First-principles data

Al$_{2}$BiLuO$_{6}$ (R3, no. 146), germanium-for-bismuth substitution (GeBi), 1 in 4 by r²SCAN => lattice parameter a 5.267 angstrom, unit cell dimension c 13.02 angstrom, average distance from the impurity site to the 6 nearest atoms 2.161 angstrom, relative variation of the volume per atom -0.770 %
ordered Sn$_{0.5}$Ge$_{0.5}$ (P6$_{3}$mc, no. 186), phosphorus-for-germanium substitution (PGe), 25% P by r²SCAN => lattice parameter a 4.385 angstrom, unit cell dimension c 6.851 angstrom, average distance from the impurity site to the 4 nearest atoms 2.605 angstrom, relative variation of the volume per atom -0.887 %
CuPt-ordered GaP$_{0.5}$As$_{0.5}$ (R3m, no. 160) by PBE+D3(BJ) => frequency of the highest optical mode at Γ in the computed cell 379.7 1/cm
GeP (C2/m, no. 12), atomically thin sheet, 1 layer by HSE06@PBE => IP 6.0 eV
GaMgO$_{4}$Sc(11$\bar{2}$0) (R3m, no. 160), 5.0 Å film by revTPSS (remark: doubtful: it includes the strain energy of another functional's geometry) => specific surface energy 1.3 J/m²
KLaZrTiO6 (I-4) by AM05 => mean atomic volume 13 Å³/atom
F$_{6}$SnZn (Pm, no. 6), hafnium-for-tin substitution (HfSn), 1 in 4 by GGA-PBE => lattice parameter a 4.204 angstrom, cell parameter along the b axis 5.704 angstrom, unit cell dimension c 5.060 angstrom, average distance from the impurity site to the 6 nearest atoms 2.034 angstrom, relative variation of the volume per atom 0.359 %
ordered Hf$_{0.5}$Zr$_{0.5}$N (P4/mmm, no. 123), fluorine-for-nitrogen substitution (FN) (next to 2 Hf and 4 Zr), under +1% of biaxial strain in the (001) plane, 1 in 16 by SevenNet-l3i5 (machine-learned potential) => substitutional energy -0.1 eV